First-principles data

Formula & Case & Functional & Remark & Result \\
\hline
Sb-doped GaAs (F-43m, 6.9×10²⁰ cm⁻³, 3.12% of As sites substituted) & periodically repeated neutral dopants, lattice constants fixed at the undoped r2SCAN values, no SOC & r2SCAN & not checked against measurements & ratio of doped to pristine conduction band velocity where E_F would lie with one electron per dopant, corrected for the array's zone folding 1; unfolded conduction-band spectral weight at the Fermi level expected for one electron per dopant 98 %; Sb character of the conduction band at the Fermi level corresponding to one electron per dopant 1.0 %; pre-doping CB weight on the replaced atom at E_F for 1 e⁻ per dopant 1.2 % \\
SnSSe on PtSe2 with the Se plane at the interface (Se-Sn-S upward), midway between AbC AcB and AbC BaC stacking & stacking sequence read from the bottom up, capital letters denote anions, lattice-matched by strain & HSE06-D3(BJ) on r2SCAN+rVV10 geometries & not checked against measurements & potential step (top vacuum minus bottom vacuum) -235.4 mV \\
a single Cr adatom on Cu(111) & - & r2SCAN+rVV10 & this method missed its lab check on barriers & minimum activation energy for surface diffusion by hopping 0.026 eV \\
bare Co(0001) & ordered monolayer of the thiol C18H38S (R-SH → RS* + ½ H2, R = octadecyl), 5.44 molecules per nm², 2 per cell & optB88-vdW on rev-vdW-DF2 geometries & this kind of calculation missed its lab check; such changes were mostly too negative; noisy by about 0.05 eV & work function shift relative to the uncoated surface -1.71 eV \\